- a-InGaZnO4 (cooling rate 3 K/ps), Ga atom (bonded to 4 O; 3.60 Å from the defect) at interstitial H (charge -1; as a hydroxyl; nearest metals Ga at 2.4 Å, In at 2.7 Å, Ga at 2.7 Å, In at 2.9 Å and Ga at 3.2 Å): DFT-r2SCAN (remark: not checked against measurements; a learned potential made the glass; it may ionize in a larger cell; metals trap two of the electrons, and in HSE06 such forms are almost never as stable as charge +1; without the cell's charged background, about 0.2 eV higher per unit of positive charge; with the core hole its sign may differ) initial-state Ga 1s binding-energy shift (relative to its element's mean in the defect-free film) -0.19 eV, initial-state Ga 1s binding-energy shift (relative to the same atom without the defect) -0.04 eV